1. ReSTe (space group F-43m), (001) face, 15.0 Å thick film: DFT-PBE electron work function 4.70 eV
2. Mg<sub>3</sub>CdZn<sub>2</sub>O<sub>6</sub> (space group P3m1), neutral oxygen vacancy (next to 1 Mg and 3 Zn), 36 atoms per supercell: DFT (LDA) average outward breathing displacement of the defect's nearest neighbours -0.124 Å, largest atomic shift in the host crystal 0.160 Å
3. ZrS<sub>2</sub> (space group P2<sub>1</sub>/c), (010) face, 6.3 Å thick film: PBE0@PBE electron affinity χ 2.71 eV
4. shandite-type Ni<sub>3</sub>Sn<sub>2</sub>S<sub>2</sub>, selenium substituting for sulfur, 1/8 substitution: DFT (LDA) (remark: doubtful: it includes the strain energy of another functional's geometry) substitution energy E<sub>sub</sub> 0.96 eV
5. LiNbO2 (space group P63/mmc), (11-20) surface, 7.2 Å film: HSE06@PBE calculated energy band gap 0.82 eV
6. HfIn (space group Pnma), (010) face, 4.1 Å thick film: PET-OMat-S (machine-learned potential) surface formation energy 1.10 J/m2
7. 2H-SnS<sub>2</sub> (space group P-3m1): PBE+D3(BJ) lattice constant a 3.667 Å, c-axis length 5.799 Å; vs experiment: a = 3.62, c = 5.85 Å (CdI2 type)
8. PtPdGe<sub>2</sub> (space group P2<sub>1</sub>/m): DFT-PBE average DOS within approximately ±0.2 eV of the Fermi level 0.259 states/eV per atom
9. In<sub>2</sub>AlN<sub>3</sub> (space group Cmc2<sub>1</sub>): DFT-PBE incompressibility 142 GPa
10. CoCuAl<sub>2</sub> (space group Cmmm), (010) face, 5.6 Å thick film: DFT-PBE electron work function 4.33 eV
11. Pb<sub>4</sub>SnS<sub>3</sub>Te<sub>2</sub> (space group I4mm), (010) face, 12.5 Å thick film: DFT-r2SCAN mean distance to the closest neighbouring atom 2.822 Å, film thickness measured between the outermost atomic centers 9.885 Å, minimum distance between any two atoms 2.705 Å
12. Ru<sub>2</sub>NiCu (space group R-3m), (11-20) face, 5.2 Å thick film: DFT-PBE surface formation energy 2.60 J/m2
13. LaTaO<sub>4</sub> (space group I-4m2), (100) face, 10.0 Å thick film: MACE-MPA-0 (machine-learned potential) surface formation energy 0.66 J/m2
14. RuNiGe<sub>2</sub> (space group P4/mmm): DFT-PBEsol incompressibility 193 GPa
15. NaSr<sub>2</sub>O<sub>6</sub>Cl (space group Fm-3m): HSE06@PBE calculated HOMO-LUMO gap 3.176 eV
16. PbO, aluminum substituting for lead in a sheet, 25% Al substitution: HSE06@PBE calculated maximum bandgap in the neighbourhood of the Fermi energy 2.587 eV, calculated HOMO-LUMO gap 1.137 eV, cell spin magnetic moment 1 μB, largest local spin magnetic moment μ<sub>spin</sub> 0.152 μB